DFT results

Formula; Case; Theory; S–In distance (4th nearest In atom) [angstrom]; k_stretch(S–In) for the 4th nearest In [eV/Å²]
c-In₂O₃; S at the O position (S_O), neutral; GGA-PBEsol; 2.49; 5.9